Computed values

According to r2SCAN, AlCa2Ir2 (Immm) (+0.75% uniaxial strain along [001]) has a maximum distance from Ir to its first-shell neighbors of 2.603 Å and a mean transverse normal strain of -0.135 %.
According to PBEsol, Co8Fe3Ir3 (Cmmm) (+1.5% uniaxial strain along [010]) has a maximum distance from Ir to its first-shell neighbors of 2.643 Å and a mean transverse normal strain of -0.436 %.
According to r2SCAN, Y7Ir2Te2 (Imm2) (+0.5% biaxial strain in the (010) plane) has a maximum distance from Ir to its first-shell neighbors of 3.107 Å and an out-of-plane strain ε⊥ for the (010) orientation of -0.434 %.
According to r2SCAN, Ta4IrCu3 (Pmmm) (+2.25% uniaxial strain along [010]) has a maximum distance from Ir to its first-shell neighbors of 2.809 Å and a mean transverse normal strain of -0.917 %.
According to r2SCAN, B19 WIr (Pmma) (+2.4% uniaxial strain along [001]) has a maximum distance from Ir to its first-shell neighbors of 2.856 Å and a mean transverse normal strain of -0.551 %.
At the r2SCAN level, Nb5Ir7 (Pmm2) (-1.2% uniaxial strain along [010]) shows a maximum distance from Ir to its first-shell neighbors of 2.892 Å and a mean transverse normal strain of 0.366 %.
At the r2SCAN level, Co3Ir2Si5 (C2/m) (-1.6% uniaxial strain along [100]) shows a maximum distance from Ir to its first-shell neighbors of 2.815 Å and a mean transverse normal strain of 0.639 %.
At the r2SCAN level, Al8IrNi2PtRh4 (Imm2) (-3% uniaxial strain along [001]) shows a maximum distance from Ir to its first-shell neighbors of 3.092 Å and a mean transverse normal strain of 1.669 %.
According to PBEsol, CoIr3Ru2 (Amm2) (-1% uniaxial strain along [100]) has a maximum distance from Ir to its first-shell neighbors of 2.763 Å and a mean transverse normal strain of 0.268 %.